DFT results

When Ar migration by the interstitial mechanism in RuO2 (P42/mnm) is calculated with PBEsol on rescaled r2SCAN geometries (remark: not checked against measurements; run without spin, though r2SCAN would give the crystal moments; the small cell strains the interstitial, raising its energy; reaching this path from the most stable site may cost more), the diffusion barrier along [001] without ZPE correction is 0.57 eV and the Em along [001] (incl. r2SCAN ZPE) is 0.56 eV.

We ran r2SCAN+rVV10 on rev-vdW-DF2 geometries on an ordered monolayer of the carboxylic acid C8H8O2 (R-COOH → RCOO* + ½ H2, R = benzyl) on bare Al(111) surface (remark: not checked against measurements; a thicker slab binds a little more weakly; a small difference, which magnifies errors) and found that its energy change per molecule added on taking the packing density from 3.63 to 4.15 per nm² (negative if energy is released) is -1.1 eV and its energy change per molecule added on taking the packing density from 4.15 to 4.84 per nm² (negative if energy is released) is -2.0 eV.

We ran r2SCAN on the 12 O atoms (those within 4 Å of the defect) at an O vacancy (charge 0; the missing O was bonded to 2 Ga and 1 Zn; nearest metals Ga at 1.6 Å, Ga at 1.6 Å, Zn at 2.3 Å, Ga at 2.9 Å and Ga at 3.2 Å) in a-Ga-Zn-O (cation ratio Ga:Zn = 5:1) (remark: not checked against measurements; a learned potential made the glass) and found that its average initial-state O 1s core-level binding energy shift relative to the same atoms in the defect-free structure is 0.01 eV.

We ran PBEsol on HSE06 geometries on a Ga dangling bond (backed by three N) with Si in place of the Ga (charge +2; 1.6 Å into the Al0.25Ga0.75N from the interface at the metal face (0001) of Al0.25Ga0.75N; nearest its centre are Si at 0.0 Å, N at 1.7 Å and N at 1.7 Å) in a stack of SiO2 on polar Al0.25Ga0.75N surfaces (remark: atoms' shifts narrowly missed their lab check; one small model of the interface) and found that its defect-induced initial-state N 1s binding-energy shift for one atom 1.7 Å from the defect center (lower-valued of 2 site types at that distance) is 1.34 eV, its initial-state N 1s BE shift due to the defect for the atom with the higher of 2 distinct values 1.7 Å from its center is 1.46 eV, its N 1s ΔBE due to the defect (initial state, single atom, r = 1.8 Å from the defect centre) is 1.31 eV, its N 1s ΔBE due to the defect (initial state, single atom, r = 2.0 Å from the defect centre) is 1.53 eV, its Ga 2p ΔBE due to the defect (initial state, single atom, r = 2.6 Å from the defect centre) is 1.26 eV and its Al 2p ΔBE due to the defect (initial state, single atom, r = 2.6 Å from the defect centre) is 1.29 eV.

When zinc blende AlN with Li on 2.08% of the cation sites and Ti on 4.17% of the cation sites (stress-free, one quasi-random Al45Ti2LiN48 cell) is calculated with r2SCAN (remark: not checked against measurements), the lattice parameter a is 4.384 Å.

We ran HSE06 ΔSCF on r2SCAN+rVV10 geometries on an N atom (in C4H13N2Si; bonded to 2 C and Si, and to Ga of the surface) of reacted SiH(NMe2)3 (split into C4H13N2Si (on Ga and N) and C2H6N (on Ga)) on clean GaN(10-10) surface (1.01 nm⁻² coverage) (remark: its lab check passed, but had no case like this; other products may be lower) and found that its N 1s BE (vs. E_vac of the adsorbate-free surface, one-point calibration to experiment) is 404.61 eV and its binding energy offset of the nitrogen 1s photoemission peak from the substrate's own peak is 2.82 eV.

When substitutional Ir on the Si site in 3C-CSi (F-43m) (3C polytype, charge 0, spin 1/2, about Cs symmetry, nucleus: C with 4 Si at 1.88 to 1.89 Å, 4.77 Å from the atom with the most spin, mean of 2 alike, the 3rd highest in isotropic coupling's size of 4 such) is calculated with r2SCAN on HSE06 geometries (remark: probably depends on the cell's size), the integrated spin magnetization in the atom's Voronoi volume is 0.007 electrons.

When a T-phase (P4mm) BaTiO3 (001) layer between two grounded Pt (001) contacts (BaO-terminated, 17 cation planes thick, fcc Pt electrodes lattice-matched to the film, sharp monodomain model, top interface's terminal cations fully replaced by Ca, P pointing down, away from the top interface) is calculated with r2SCAN+rVV10 (remark: not checked against measurements), the Ez in the film (+z along the out-of-plane polarization) is 0.7 MV/cm.

When Mn substituting for Ni at the Σ5 (210)[001] symmetric tilt grain boundary in fluorite NiSi2 (ground-state solute position, one solute per 1.30 nm² of boundary) is calculated with r2SCAN, the distance between the manganese solute and its closest silicon neighbor is 2.31 Å, the q_Bader of the Mn solute is -0.04 e, the Hirshfeld magnetic moment on the Mn solute atom is 0.00 Bohr magnetons and the Voronoi volume of the Mn solute is 12.2 Å³.

When the O atom (of those within 4 Å) whose 1s level changes most at an O vacancy (charge +2) in a-In-Zn-O (cation ratio In:Zn = 1:5) is calculated with HSE06 on r2SCAN geometries (remark: such values missed their lab check; a learned potential made the glass; some sites aren't minima in HSE06; some sites include a lasting rearrangement of the glass), the size of the quadrupole coupling C_Q of ¹⁷O, mean over the 9 sites where it's bonded to 4 Zn is 2.12 MHz.

When a shorted capacitor of polar (Pca21) Hf0.5Zr0.5O2 (111) between Pt(111) electrodes (6 cation planes thick, ordered alloy, fcc Pt strained to fit the film, abrupt single-domain model, polarization counted from cubic fluorite, with 1 O removed for each outermost cation at its top interface, polarized away from the top interface) is calculated with r2SCAN+rVV10 (remark: not checked against measurements; an electrode reconstructed in the reference capacitor), the change in conduction band offset at the top electrode relative to the stoichiometric interface is -0.78 eV.

When Sn-O bond breaking by OH⁻(aq) in SnO modeled as a Sn(OH)-OSnOH cluster (microsolvated by 3 additional H2O, c(etchant) = 1 mol/L, bond hydrolysis) is calculated with LC-ωPBE-D3(BJ)/SMD//B3LYP-D4 (remark: this method missed its lab check; the change with temperature is unreliable; rough, as its top isn't a saddle; the metal has fewer neighbors than in many solids, so may react far more easily than its film; the metal may hold too few waters; ωB97M-V's barriers on metals are below measured ones; forms with a further bridge, which can be much lower, were left out), the lg(k/s⁻¹) per bond from Eyring theory at 80 °C and c(etchant) = 1 mol/L is 8.6.

We ran r2SCAN ΔSCF on HSE06 geometries on an O atom (bonded to 2 Si at 1.59 to 1.72 Å with an angle of 133°; 2.3 Å from the defect's centre; 1.2 Å into the amorphous SiO2 from the interface) at interstitial H (charge -1; 0.1 Å into the Si0.75Ge0.25 from the interface) in a stack of SiO2 on (110)-oriented Si0.75Ge0.25 strained to match the silicon lattice (remark: atoms' shifts narrowly missed their lab check; one small model of the interface) and found that its O 1s BE shift (reference: mean peak position inside the amorphous SiO2, defect absent) is -2.30 eV.

When V_O + H near the Al2O3/GaN(0001) interface (a-Al2O3/GaN(0001) Ga-face, interface 1, 4.8 Å into the a-Al2O3) is calculated with TASK (remark: one site in one model; shallow levels aren't counted; the passivant doesn't stay bonded at the defect; includes a wider rearrangement of the stack), the equilibrium charge state with EF = E_VBM of GaN is 3 e and the stable defect charge state at EF = EC of GaN is 1 e.

When the reaction Ni(tmeda)Cl2* → NiCl2* + tmeda* on Ni/Si-terminated NiSi(111) precovered with 3.9 I per nm² (1.54 nm² cell, tmeda: tetramethylethylenediamine) is calculated with optB88-vdW//rev-vdW-DF2 (remark: the same calculation in rev-vdW-DF2 missed its lab check on clean surfaces' barriers; the path may rise further; any barrier to entering the layer is left out; only an estimate, as no saddle converged), the ETS relative to the gas-phase reactant is -1.44 eV.

We ran r2SCAN on an O atom (bonded to 3 In; 3.09 Å from the defect) at an O vacancy (charge 0; the missing O was bonded to 4 In; nearest metals In at 2.0 Å, In at 2.2 Å, In at 2.5 Å, In at 2.5 Å and In at 3.4 Å) in non-crystalline In2O3 (remark: such values missed their lab check; a learned potential made the glass; it may ionize in a larger cell) and found that its ¹⁷O C_Q is 5.58 MHz and its quadrupolar asymmetry is 0.48.

When a shorted capacitor of polar (Pca21) Hf0.5Zr0.5O2 (001) between ZrN(001) electrodes (8 cation planes thick, ordered alloy, rock-salt ZrN strained to fit the film, abrupt single-domain model, polarization counted from cubic fluorite, polarized from bottom to top, with one O moved from the film's outermost layer into the electrode at the bottom interface, one per 53 Å², neutral cell) is calculated with r2SCAN+rVV10 (remark: not checked against measurements; the defect may be spread over several sites), the excess Bader electron count due to the defect, summed over the bottom electrode's own atoms is -0.51, the defect-to-top-electrode electron transfer (Bader, electrode atoms only) is 0.05, the QTAIM charge of the moved O is -1.33 e and the depth of the moved O beyond the electrode's first metal plane is 0.95 Å.

When the reaction Al(SCH3)2* + F* → Al vacancy + AlF(SCH3)2(g) at a top Al atom (originally bonded to 3 O and 3 F) on F-terminated α-Al2O3(0001) (15.3 F/nm²) (1.37 nm² surface cell) is calculated with rev-vdW-DF2//r2SCAN+rVV10 (remark: not checked against measurements; a state may be metastable), the energy required for desorption of the etch product is 2.00 eV.

We ran RPBE//r2SCAN+rVV10 on the etch step (*O)2Si(OH)2 + H2O(g) + H2O(g) → (*O)Si(OH)3 + *OH + H2O(g) (H2O breaking the Si-O back bond, with a second H2O as the proton's relay; once the site has reacted with 1 H2O) on low quartz SiO2(10-10) with 7.6 vicinal silanols per square nanometre (1.31 nm² surface cell) (remark: r2SCAN+rVV10 missed its lab check on barriers; a higher saddle may lie on the way) and found that its activation energy Ea with respect to the adsorbed reactant state is 1.88 eV, its transition state energy ETS referenced to the free reactants is 1.29 eV and its backward activation energy Ea,b (adsorbed products as reference) is 0.74 eV.

We ran PBEsol on r2SCAN+rVV10 geometries on a T-phase (P4mm) PbZr0.5Ti0.5O3 (001) layer between two grounded Cr (001) contacts (16 cation planes thick, ending in (Zr,Ti)O2 below and PbO above, ordered alloy, bcc Cr strained to fit the film, abrupt single-domain model) (remark: not checked against measurements; an energy is sensitive to spin) and found that its areal energy difference ΔE/A (polarised up minus polarised down) is 0.30 J/m^2.

When a primary knock-on arsenic atom in ordered In0.5Ga0.5As (CuAu-type ordered zinc blende, 2 Ga + 2 In nearest neighbours, 144-atom supercell, 0 K, PKA ≈3° from [-1-1-1] and 2° from the nearest bond, impact parameter 0.1 Å to the In atom 2.6 Å ahead along the path, single trajectory at E_PKA = 11.9 eV) is calculated with r2SCAN molecular dynamics, the distance between the recoiling atom and its original site 62.01 fs into the recoil is 0.28 Å, the distance between the recoiling atom and its original site 91.34 fs into the recoil is 0.34 Å, the distance between the recoiling atom and its original site 134.36 fs into the recoil is 0.85 Å, the distance between the recoiling atom and its original site 201.86 fs into the recoil is 1.22 Å, the distance between the recoiling atom and its original site 306.86 fs into the recoil is 0.59 Å and the distance between the recoiling atom and its original site 451.32 fs into the recoil is 1.02 Å.

When K impurity in tetragonal N5Ta4 (I4/m) (Δμi ≤ 0 and vacancy E_f ≥ 0 as the only bounds on the rich limits, no limits from other compounds) is calculated with PBEsol on r2SCAN geometries (remark: not checked against measurements), the equilibrium Ea for interstitial diffusion from the ground-state site, Ta-rich is 5.63 eV and the equilibrium Ea for interstitial diffusion from the ground-state site, N-rich is 6.88 eV.

When the band of the symmetric N-H stretch of weakly hydrogen-bonded NH2 bonded to Hf and Si (the higher in wavenumber of 2 such; one mode per cell) at the reacting site before the step N-HfCl(NH2)2* + NH3 → N-Hf(NH2)3* + HCl (earlier: HfCl4 binds at N-H and loses Cl as HCl, then NH3 replaces the grafted group's Cl with NH2, releasing HCl (twice)) on β-Si3N4(0001) surface terminated with 6.0 NH2 and 6.0 NH per nm² (cell area 1.5 nm²) is calculated with rev-vdW-DF2, the mean bond length ⟨r⟩ of the stretching bonds is 1.021 Å.

When an NbOI2-type monolayer of NbOF2 (in a form with the cell's two metals shifted opposite ways, on its own relaxed lattice) is calculated with r2SCAN+rVV10 (remark: not checked against measurements), the E_rel (reference: polar structure) is -17.61 meV per 8-atom cell.